DFT results

According to vdW-DF2, ZnEt2 adsorbed on bare RuAl(110) (coverage 1.00 per nm², intact) (remark: at best metastable, as a reacted form is lower in r2SCAN+rVV10) has a shortest bond from adsorbate Zn to surface Ru of 2.82 Å.